At the r2SCAN with HSE06 band edges level, a Te_Sb center in Sr₃SbBO₃ [P6₃/mmc, #194] shows a ZPL for capture of a valence-band hole (initial charge state 0) of 2.65 eV, a lattice reorganization energy λ (h⁺ capture, initial q = 0) of 0.39 eV, a mean energy of the phonons coupled to hole capture by a centre of charge 0 of 44 meV, a lower bound on the electron–phonon coupling strength (Huang–Rhys S) for hole capture at defect charge 0 of 8.9, a classical activation barrier to radiationless hole capture at a centre of charge 0 of 3.23 eV and a PL band maximum ħω_max for radiative capture of a VBM hole in charge state 0 of 2.26 eV.
At the r2SCAN meta-GGA level, a random substitutional alloy of CuInₓB₁₋ₓS₂ (x = 0.375) [I4̄2d, #122] shows a heat of formation of -0.45 eV atom⁻¹.
At the r2SCAN+U level, AlMnCa₂O₅ [Ima2, #46] shows a heat of formation of -3.02 eV atom⁻¹.
At the r2SCAN meta-GGA level, a (010)-oriented surface of Co₃YP₂ [Pmmn, #59] (outermost layer a half layer of Co, subsurface P) shows an electron work function of 3.89 eV.
According to r2SCAN+rVV10 with HSE06 band edges, a Li_Cd center in ordered Cd₀.₅Zn₀.₅Se [Cm, #8] (Wyck. 2a, frac. coords. 0 0 0) has an acceptor ionization energy (0/−1) of 0.06 eV and an E_CBM - E(0/−1) of 1.79 eV.
At the r2SCAN+rVV10 level, a (100)-oriented surface of Bi₂Y₆SbTe₃ [C2/m, #12] (outermost layer Y₂BiTe, subsurface Y₂SbTe) shows a direction-averaged surface stress (tensile positive) of 1.5 N/m.
At the r2SCAN meta-GGA level, S on O's site next to a vacancy of O in monoclinic HfO2 [P21/c] (remark: a level of S_O–v_O may be missing) shows an E(+4/+2) - E_VBM of 0.82 eV, an E(+2/+1) - E_VBM of 3.48 eV, an E(+1/0) - E_VBM of 3.71 eV and an E(0/−2) - E_VBM of 4.53 eV.
According to r2SCAN meta-GGA, a (110)-oriented surface of Ag₃RhP₂O₈ [C2/m, #12] (outermost layer AgO (out of AgPO), subsurface P (out of AgPO) and 2 O, from the bulk band edges) has an E_vac − E_CBM of 4.38 eV.
At the HSE06 hybrid DFT level, C on O's site in MgO2 [Pa-3] shows an E(+2/+1) - E_VBM of 0.56 eV and an E_CBM - E(+2/+1) of 5.79 eV.
According to HSE06 hybrid DFT, a random alloy of Ba0.238Pb0.762TiO3 [P4mm] has a calculated energy gap of 3.23 eV.
According to r2SCAN+rVV10 with HSE06 band edges, a Ba_K center in antifluorite K₂Te (optimal growth conditions for forming the defect) has an energy of formation for net charge +1 with the electron chemical potential at the VBM of -1.98 eV and an energy of formation for net charge 0 with the electron chemical potential at the VBM of 0.88 eV.
At the DD-RSH-CAM level, Li on Zn's site in La3ZnGaSe7 [P63] shows an acceptor ionization energy (0/−1) of 0.03 eV and an E_CBM - E(0/−1) of 2.66 eV.